Simulation summary

DFT (r2SCAN) run on Sc3Ir2Au (P4/mmm) finished: nearest neighbours (Sc–Ir) = 2.77 Å, nearest neighbours (Sc–Au) = 2.94 Å
r2SCAN+rVV10 shifted to the HSE06 gap run on C30H38S12 (No. 2) finished: refractive index at 589 nm (at 35° from c) = 1.71, refractive index at 589 nm (at 34° from b) = 2.10, refractive index at 589 nm (at 47° from a) = 2.26
r2SCAN+rVV10 run on C13H14N2O3 (P-1) finished: electrons per atom (filled shells, N 2p) = 3.5, band centre from the valence band top (filled shells, N 2p) = -5.12 eV
r2SCAN + spin-orbit coupling run on K2LiAlP2 (Ibam) finished: valence spin splitting = 0.00 meV, valence spin splitting coefficient α = 0.00 eV Å, conduction spin splitting = 0.00 meV, conduction spin splitting coefficient α = 0.00 eV Å
DFT (r2SCAN) run on VWIr6 (No. 123) finished: plasma frequency = 5.53 eV, rms Fermi velocity = 5.92 ×10⁵ m/s, resistivity times mean free path = 10.5 ×10⁻¹⁶ Ω m², lowest plasma frequency = 5.45 eV, highest plasma frequency = 5.58 eV, resistivity times mean free path along best axis = 10.3 ×10⁻¹⁶ Ω m²
DFT (r2SCAN) run on Y2MnAl3 (No. 194) finished: elastic constant (C11) = 165 GPa, elastic constant (C12) = 37.6 GPa, elastic constant (C13) = 35.4 GPa, elastic constant (C33) = 163 GPa, elastic constant (C44) = 64.7 GPa
r2SCAN+rVV10 run on CdIn2GeAs4 (I-42m) finished: electron density of states mass = 0.019 m_e, effective density of conduction states at 300 K = 6.7e+16 per cm³, distance to the next conduction band = 1.39 eV, hole mass = 0.32 m_e, hole density of states mass = 0.47 m_e, effective density of valence states at 300 K = 8e+18 per cm³
DFT (r2SCAN) run on HfPd2Zn2 (No. 15) finished: field gradient Vzz (Hf) = 15.9 ×10²¹ V/m², field gradient's asymmetry (Hf) = 0.29, quadrupole coupling size (Hf) = 1299 MHz, highest NQR line (Hf) = 276 MHz, field gradient Vzz (Pd) = -3.66 ×10²¹ V/m², field gradient's asymmetry (Pd) = 0.69
DFT (r2SCAN) run on Mo2CoPt (Pmmm) finished: sizes of spin moments (with spin-orbit coupling, Co) = 1.58 μB
r2SCAN+U run on Rb2UIBr5 (No. 8) finished: energy above hull = 8 meV/atom, density = 4.32 g/cm³
r2SCAN shifted to the HSE06 gap run on Cs2KBiF6 (No. 225) finished: refractive index at long wavelengths = 1.55, electronic permittivity = 2.41, refractive index at 589 nm = 1.57, Abbe number = 49, onset of direct absorption at 1 per μm = 6.48 eV, computed onset above band gap = 0.17 eV
r2SCAN+U run on Lu2NiTiO6 (No. 148) finished: electron mass (in the ab plane) = 6.9 m_e, electron mass (along c) = 3.5 m_e